Task: estimate the PET-OMat-S (machine-learned potential) result for Fe4CoPdMn2 [I4/mmm].
Answer: frequency of the lowest Γ-point optical mode (negative values denote imaginary frequencies) 132.9 cm^-1

Task: estimate the r2SCAN result for Pd2AgSn [P4/mmm] (remark: doubtful: it relaxed to a cell whose proportions differ from the given one's by over 8%).
Answer: frequency of the lowest Γ-point optical mode (negative values denote imaginary frequencies) 61.40 cm^-1